First-principles data

- cyclo[C(CC)CHCHCCHCH]* + O* → cyclo[C(CC)CCHCCHCH]* + OH* on Ru(10-11): r2SCAN+rVV10//rev-vdW-DF2 (remark: not checked against measurements) reaction energy relative to isolated adsorbed species, without coadsorbate interactions 0.67 eV
- CH3O(a) → CH3(a) + O(a) on the Si-terminated (110) face of Mo3Si: r2SCAN+rVV10//rev-vdW-DF2 (remark: not checked against measurements) reaction energy relative to isolated adsorbed species, without coadsorbate interactions -0.71 eV
- OH-terminated α-cristobalite SiO2(101), 4.9 single SiOH/nm², reaction O-AlEt2* → O-AlHEt* + CH2=CH2 (β-hydride elimination; following O-H* + AlEt3 → O-AlEt2* + C2H6; the grafted Al is bonded to one O and one OH of the surface), 1.63 nm² supercell: rev-vdW-DF2//r2SCAN+rVV10 (remark: not checked against measurements) overall reaction energy, products separated 1.54 eV, reaction energy to separated products at the most favourable site found 1.23 eV, energy of reaction to the adsorbed products (desorption not included) 1.35 eV, energy of desorption of the gaseous product 0.19 eV
- splitting of adsorbed SiI2N(C(CH3)(NCH3))(CH3) into surface-bound SiI2 and N,N'-dimethylacetamidinate fragments on the NiSi(111) face terminated by both nickel and silicon, Me-amd: N,N'-dimethylacetamidinate: RPBE//rev-vdW-DF2 (remark: not checked against measurements; the surface itself rearranges; a bond is so stretched that an adsorbate may be little more than its pieces) reaction energy relative to isolated adsorbed species, without coadsorbate interactions -0.79 eV
- MoO2Cl(a) → MoO2(a) + Cl(a) on the Mo(321) facet: optB88-vdW//rev-vdW-DF2 (remark: this method puts whole depositions too far uphill) reaction energy relative to isolated adsorbed species, without coadsorbate interactions -0.92 eV
- elementary step CH2CN* → CHCN* + H* at the N/Ti-terminated (100) surface of TiN: optB88-vdW//rev-vdW-DF2 (remark: not checked against measurements) reaction energy relative to isolated adsorbed species, without coadsorbate interactions 1.18 eV
- reaction Ti(CH3CH(CH2)CH3)CpCl2* → TiCpCl2* + CH3CH(CH2)CH3* on Al-terminated Al3Ti(110): rev-vdW-DF2 (remark: this method puts whole depositions too far uphill) reaction energy relative to isolated adsorbed species, without coadsorbate interactions -0.80 eV
- SiH3Br(a) → SiH2Br(a) + H(a) on the W(110) facet: r2SCAN+rVV10//rev-vdW-DF2 (remark: not checked against measurements) reaction energy relative to isolated adsorbed species, without coadsorbate interactions -0.45 eV
- amorphous Si40O70 (SiOₓ, x = 1.75), reaction Si-Si + H2O → Si-OH + H-Si of one molecule with one Si-Si bond, at one 2.29 Å bond picked for a low transition state and as typical, with the attacked Si bonded to 3 O and 1 Si, and the leaving Si to 3 O and 1 Si at angles of 100°, 109° and 120° to the bond: PBE0-D3(BJ) on r2SCAN+rVV10 geometries (remark: the same calculation in r2SCAN+rVV10 missed its lab check on reaction energies; the glass is a bond-switching model) reaction energy ΔE referenced to the isolated molecule and the bare glass, negative if favorable 0.34 eV
- the reaction CH2C(O)CH2O* → CH2C(O)CHO* + H* on Cu(111): r2SCAN+rVV10//rev-vdW-DF2 (remark: not checked against measurements) reaction energy relative to isolated adsorbed species, without coadsorbate interactions 0.51 eV
- CH3CH(CH3)OH(a) → CH3C(CH3)OH(a) + H(a) on the Ir(111) facet: RPBE//rev-vdW-DF2 (remark: not checked against measurements) reaction energy relative to isolated adsorbed species, without coadsorbate interactions 0.25 eV
- reaction HiPr-amd* → iPr-amd* + H* on Co/Si-terminated CoSi2(110), HiPr-amd: N,N'-diisopropylacetamidine, iPr-amd: N,N'-diisopropylacetamidinate: RPBE//rev-vdW-DF2 (remark: not checked against measurements) reaction energy relative to isolated adsorbed species, without coadsorbate interactions -0.36 eV
- the reaction PF3* → PF2* + F* on Si-terminated MnP-type RhSi(011) (axes b < a < c): optB88-vdW//rev-vdW-DF2 (remark: not checked against measurements) reaction energy relative to isolated adsorbed species, without coadsorbate interactions -0.88 eV
- hydrogen transfer from adsorbed CHC to the Si-terminated HfSi(210) surface (b < c < a setting) to form adsorbed C2: RPBE//rev-vdW-DF2 (remark: not checked against measurements) reaction energy relative to isolated adsorbed species, without coadsorbate interactions 0.35 eV
- otherwise bare Si(001)-(2×1), reaction BH* → B* + H* (decomposition of an adsorbed fragment; the group's H moves to a surface Si atom that is two bonds from its site) bridging the two atoms of one dimer (Si and Si), 2.36 nm² supercell: RPBE//r2SCAN+rVV10 (remark: not checked against measurements) energy change of the reaction 0.70 eV
- the reaction RhCl(PF3)2* + Al(CH3)2* → Al(CH3)2Cl* + Rh(PF3)2* on Rh(211): optB88-vdW//rev-vdW-DF2 (remark: this method puts whole depositions too far uphill; a bond is so stretched that an adsorbate may be little more than its pieces) reaction energy relative to isolated adsorbed species, without coadsorbate interactions -0.20 eV
- OH/H2O-terminated AlN(0001) (3:1 ratio, all topmost Al sites occupied), etch step *Al + *OH + HF(g) + NH3(g) → *Al-F + H2O(g) + NH3(g) (HF turning OH into H2O, with NH3 as the proton's relay), cell area 1.00 nm²: HSE06-D3(BJ)//r2SCAN+rVV10 (remark: not checked against measurements; the polar slab has an unscreened field; the surface is metastable, as it has a lower form) energy of reaction for the most favourable site examined, with reactants and products at infinite separation -0.47 eV